DFT results

Compound  Space group  Theory  Least direct gap by QSGW [eV]
Al2 O4 Pb1  Ama2  QSGW  7.54